{"compound": "rutile-type RuO2", "method": "DFT-r2SCAN", "ΔEf [eV/atom]": -1.2, "measured": "formation enthalpy -72.8 kcal/mol (298 K)"}
{"compound": "K3SbS3", "space_group": "P213", "method": "r2SCAN+rVV10", "ΔEf [eV/atom]": -1.2}